r2SCAN run on Ba5Mg4Ag (P4/mmm) finished: CIELAB lightness L* = 76, CIELAB red-green coordinate a* = -6, CIELAB b* = -3, CIE 1976 a,b chroma = 6
r2SCAN run on Cs2MgU3O12 (#166) finished: heat of formation = -2.83 eV per atom
r2SCAN run on Cs2YCd3F12 (R-3m) finished: real dielectric function ε_1(633 nm) = 1.3, dielectric loss factor ε″ at 633 nm wavelength = 0.61
r2SCAN run on HfZrRh (#107) finished: average atomic basin volume of hafnium from Bader analysis = 16.9 Å^3, average atomic basin volume of zirconium from Bader analysis = 16.3 Å^3, average atomic basin volume of rhodium from Bader analysis = 22.5 Å^3
r2SCAN run on ScMg3Pt4 (#51) finished: electric field gradient (EFG) V_zz at scandium nuclei = 1.51 ×10²¹ V/m², EFG asymmetry parameter η at the Sc site = 0.58, unsigned quadrupole coupling constant (QCC) of Sc = 8.04 MHz, Sc NQR frequency ν_NQR (highest line) = 1.66 MHz
r2SCAN with spin–orbit coupling run on Na2ZnGeO4 (Pc) finished: valence-band spin-splitting energy = 4 meV, spin-orbit-induced spin splitting in the conduction band = 0.00 meV
r2SCAN run on Cu3Ag (#15) finished: average atomic basin volume of copper from Bader analysis = 12.2 Å^3, average atomic basin volume of silver from Bader analysis = 15.4 Å^3
r2SCAN run on Ba2PtAg3Sn4 (#115) finished: real dielectric function ε_1(633 nm) = -6.1, dielectric loss factor ε″ at 633 nm wavelength = 11